DFT results

| Crystal | Space group | Case | Functional | Result |
|---|---|---|---|---|
| Ga2Si2O7 | No. 12 | uniaxial ε_[001] = -3.6%, ε⊥ = 0 | r²SCAN | electron effective mass m* 0.41 mₑ |
| Pu2C3-type Y2C3 | - | under an applied pressure of 8 GPa | revTPSS | density of states within about 0.4 eV of the Fermi energy 0.336 states/eV per atom |